| Compound | Symmetry | System | Theory | Result | measured |
|---|---|---|---|---|---|
| orthorhombic YLaO₃ | - | ε_biax = +1.2% in the (001) plane | r2SCAN+D3(BJ)-ATM | calculated band gap 4.97 eV | - |
| Ru₂NbV₃ | No. 123 | - | r2SCAN+SOC | formation enthalpy -0.24 eV atom⁻¹ | - |
| ScInZnSe3 | Cmcm | - | r2SCAN0 | calculated direct gap E_g,dir 2.923 eV | - |
| AsCl₂Br | No. 1 | under 4 GPa pressure | DFT (LDA) | volume per atom 22.5 Å³/atom | - |
| Y₄MgSe₇ | No. 8 | - | revPBE0 | calculated band gap 2.07 eV | - |
| BiNaSe₂ | No. 166 | using the NaErSe₂ cell parameters | hybrid DFT (HSE06) | calculated band gap 1.74 eV | - |
| As₂S₃ | No. 12 | - | HSE06+D3(BJ) | calculated direct gap E_g,dir 1.586 eV | As2S3 (phase not stated): smallest direct gap = 2.8 eV (single crystal, absorption) |
| Co₄Sc₂BCSi₂ | No. 38 | - | DFT (r2SCAN) | electronic density of states near the Fermi level (within about 0.2 eV) 0.378 states/eV per atom | - |
| Al₂Ga₂N₃As | No. 8 | - | DFT (r2SCAN) | formation enthalpy -0.61 eV atom⁻¹ | - |
| cinnabar-type CdTe | - | (101̄0) in-plane biaxial strain of +2.4%, no out-of-plane cell relaxation | PET-MAD-S 1.6 (machine-learned potential) | total energy per atom referenced to zero strain 10.97 meV per atom; average in-plane normal stress (+ tensile, − compressive) 2.210 GPa | - |
| InPO₄ | No. 82 | - | DFT (PBEsol) | formation enthalpy -2.02 eV atom⁻¹ | - |
| Tl3In2Cl2Br3 | Cm | -2.4% biaxial strain in the (001) plane | hybrid DFT (HSE06) | calculated band gap 2.29 eV | - |